* GeSi7 [Pm], As substituting for Si (site 1 of 7), 1 in 28: LAK calculated max. energy gap near EF 0.743 eV, calculated energy separation between the highest filled and lowest empty states 0.000 eV
* CsCl-type AuCs, (110) face, 15.5 Å film: HSE06@PBE ionisation energy 3.90 eV; vs experiment: AuCs (Pm-3m): ionisation energy = 4 eV (photoemission threshold)
* molybdomenite (O3PbSe), (001) face, 12.8 Å film: LDA ionisation energy 6.07 eV
* Ge2STe [Cm], Va_Te^{0}, 36-atom cell: GGA-PBE mean outward NN displacement Δr around the defect -0.479 Å, maximum host-atom displacement 0.934 Å